| Compound | Space group | Method | Remark | Result |
|---|---|---|---|---|
| TiCr2O5 | C2/c | r²SCAN+U | - | nearest neighbours (Cr–O) 1.91 Å; nearest neighbours (Ti–O) 1.91 Å |
| KTe3O6F | R-3 | hybrid DFT (HSE06) | - | theoretical least direct gap 4.49 eV; theoretical band gap with spin-orbit coupling 4.42 eV; theoretical least direct gap with spin-orbit coupling 4.45 eV |
| Ca3VPd12 | P4/mmm | DFT (r2SCAN) | - | volume 16 Å³ per atom |
| Ti3Ir2Pd | P4/mmm | DFT (r2SCAN) | metallic, and in good metals electrons carry most of the heat | bulk over shear modulus 2.68; longitudinal sound speed 5.15 km/s; transverse sound speed 2.57 km/s; mean sound speed 2.89 km/s; Debye temperature 347 K; minimum lattice thermal conductivity 0.94 W/(m K) |